formula & space group & case & functional & result \\
\hline
Co1 Hf1 Ni1 Si2 (010) & C2/m & 7.4 Å thin film & DFT-PBEsol & work function 4.7 eV \\
Al2 C1 Hf4 N1 & P$\bar{3}$m1 & neutral carbon-on-nitrogen antisite, 32 atoms per supercell, pure elements as reference & PET-OMat-S (machine-learned potential) & formation energy E$_f$ 1.2 eV \\
Cl1 H1 Na2 (11$\bar{2}$0) & R$\bar{3}$m & 3.7 Å thin film & HSE06@PBE & conduction band minimum below the vacuum level 1.2 eV \\
Ge1 Si2 Sn1 (11$\bar{2}$0) & R3m & 4.1 Å thick hydrogen-passivated film & DFT-PBE & calculated smallest direct gap 2.179 eV \\